CH₃N(CH₃)CHCH(a) → N(CH₃)₂(a) + C₂H₂(a) at the Al-terminated NiAl(100) surface by rev-vdW-DF2 (remark: not checked against measurements) -> reaction energy (each species adsorbed separately) -0.45 eV